At the r2SCAN on HSE06 geometries level, a W(i) center in zinc-blende Si0.5Ge0.5 (an ordered alloy, charge +1, spin 1/2, about C3v symmetry, nucleus: Si with 4 Ge at 2.39 to 2.40 Å, 4.62 Å from the atom with the most spin, mean of 3 alike) (remark: sensitive to the k-mesh; the isotropic part lacks core polarization) shows an isotropic ²⁹Si hyperfine coupling a of -5.51 MHz and an axial ²⁹Si hyperfine coupling b (A∥ = a + 2b) of -0.39 MHz. According to r2SCAN on HSE06 geometries, a Pd(Si) center in 4H-carborundum (4H polytype, charge 0, spin 1, on the hexagonal site of Si, about Cs symmetry, nucleus: Si with 4 C at 1.85 to 1.90 Å, 3.11 Å from the atom with the most spin, mean of 2 alike) (remark: the ground state is unsure; the isotropic part lacks core polarization) has an isotropic ²⁹Si hyperfine coupling a of 8.11 MHz and an axial ²⁹Si hyperfine coupling b (A∥ = a + 2b) of -0.14 MHz. At the DD-PBE0 on HSE06 geometries level, the V(Si)-Li(i) complex in elemental silicon (charge +1, spin 1, about C3v symmetry, nucleus: Si with 4 Si at 2.35 to 2.39 Å, 6.68 Å from the atom with the most spin, mean of 3 alike) (remark: the isotropic part lacks core polarization) shows an isotropic ²⁹Si hyperfine coupling a of 1.44 MHz and an axial ²⁹Si hyperfine coupling b (A∥ = a + 2b) of 0.70 MHz. According to r2SCAN on HSE06 geometries, Cu on Hf's site in HfSiO4 (I41/amd) (charge -1, spin 1, about C2v symmetry, nucleus: Si with 4 O at 1.61 to 1.63 Å, 2.67 Å from the atom with the most spin) (remark: the isotropic part lacks core polarization) has an isotropic ²⁹Si hyperfine coupling a of 10.4 MHz and an axial ²⁹Si hyperfine coupling b (A∥ = a + 2b) of 0.63 MHz. According to r2SCAN on HSE06 geometries, the Al(Si)-Zr(Si) complex in low quartz (silicon dioxide) (charge 0, spin 1/2, about C1 symmetry, nucleus: Si with 4 O at 1.60 to 1.62 Å, 5.45 Å from the atom with the most spin) (remark: HSE06, which gave the structure, may spread the hole too far; the isotropic part lacks core polarization) has an isotropic ²⁹Si hyperfine coupling a of 1.08 MHz and an axial ²⁹Si hyperfine coupling b (A∥ = a + 2b) of -0.26 MHz. At the DD-PBE0 on HSE06 geometries level, the Si(Ga)-N(i) complex in gallium(III) nitride (charge +1, spin 1/2, about Cs symmetry, nucleus: Si with 4 N at 1.69 to 1.78 Å, part of the defect, 2.61 Å from the atom with the most spin) (remark: the isotropic part lacks core polarization) shows an isotropic ²⁹Si hyperfine coupling a of -103 MHz and an axial ²⁹Si hyperfine coupling b (A∥ = a + 2b) of -8.68 MHz. At the r2SCAN on HSE06 geometries level, the N(O)-Si(Zr) complex in m-zirconium oxide (charge +2, spin 1/2, on the O site with 3 Zr at a mean 2.09 Å, about C1 symmetry, nucleus: Si with 4 O at 1.71 to 1.79 Å and 1 N at 1.84 Å, part of the defect, 1.84 Å from the atom with the most spin) (remark: the isotropic part lacks core polarization) shows an isotropic ²⁹Si hyperfine coupling a of 24.7 MHz and an axial ²⁹Si hyperfine coupling b (A∥ = a + 2b) of -0.63 MHz. At the HSE level, the Hf(Si)-P(Si) complex in beta-trisilicon tetranitride (P63/m, No. 176) (charge 0, spin 1/2, about C1 symmetry, nucleus: Si with 4 N at 1.66 to 1.74 Å, 3.05 Å from the atom with the most spin) (remark: this charge is never the stable one; the isotropic part lacks core polarization) shows an isotropic ²⁹Si hyperfine coupling a of -41.0 MHz and an axial ²⁹Si hyperfine coupling b (A∥ = a + 2b) of -2.25 MHz. According to PBEsol on HSE06 geometries, a Ni(Si) center in sinoite (disilicon dinitride oxide) (charge -2, spin 1, about C1 symmetry, nucleus: Si with 1 O at 1.65 Å and 3 N at 1.65 to 1.75 Å, 3.04 Å from the atom with the most spin) (remark: the isotropic part lacks core polarization) has an isotropic ²⁹Si hyperfine coupling a of 1.77 MHz and an axial ²⁹Si hyperfine coupling b (A∥ = a + 2b) of 0.53 MHz. At the PBEsol on HSE06 geometries level, N on O's site next to N on O's site in ZrSiO4 (I41/amd) (charge -1, spin 1/2, about C1 symmetry, nucleus: Si with 3 O at 1.62 to 1.63 Å and 1 N at 1.71 Å, 1.71 Å from the atom with the most spin) (remark: this charge is never the stable one; the isotropic part lacks core polarization) shows an isotropic ²⁹Si hyperfine coupling a of 24.5 MHz and an axial ²⁹Si hyperfine coupling b (A∥ = a + 2b) of 1.02 MHz. At the r2SCAN on HSE06 geometries level, the La(Zr)-Si(Hf) complex in ordered Hf0.5Zr0.5O2 (Pc, No. 7) (polar orthorhombic phase, Hf and Zr in alternate (001) planes, charge 0, spin 1/2, about C1 symmetry, nucleus: Si with 4 O at 1.66 to 1.70 Å, part of the defect, 2.81 Å from the atom with the most spin) (remark: a lower, rearranged state exists; the isotropic part lacks core polarization) shows an isotropic ²⁹Si hyperfine coupling a of 2.11 MHz and an axial ²⁹Si hyperfine coupling b (A∥ = a + 2b) of -0.40 MHz. At the HSE level, the Li(Al)-Si(Al) complex in aluminium nitride (charge 0, spin 1/2, about C1 symmetry, nucleus: Si with 4 N at 1.71 to 1.80 Å, part of the defect, 3.78 Å from the atom with the most spin) (remark: the isotropic part lacks core polarization) shows an isotropic ²⁹Si hyperfine coupling a of 1.02 MHz and an axial ²⁹Si hyperfine coupling b (A∥ = a + 2b) of -0.25 MHz.